DFT results

the gas-phase dissociation SnMe2Br⁺ → SnMe2⁺ + Br / ωB97M-V//ωB97X-D3(BJ) (remark: not checked against measurements) / energy change on dissociation at 0 K 3.13 eV
gas-phase dissociation SnH(OMe)⁺ → Sn(OMe)⁺ + H / ωB97M-V//ωB97X-D3(BJ) (remark: not checked against measurements) / energy change on dissociation at 0 K 0.50 eV
reaction SiCl3(SH)⁺(g) → SiCl2(SH)⁺(g) + Cl(g) / ωB97M-V//ωB97X-D3(BJ) (remark: not checked against measurements) / energy change on dissociation at 0 K 1.98 eV
gas-phase unimolecular decomposition of the SnH3(NiPr2) cation to the SnH3 cation and neutral NiPr2 / ωB97M-V//ωB97X-D3(BJ) (remark: not checked against measurements) / energy change on dissociation at 0 K 2.93 eV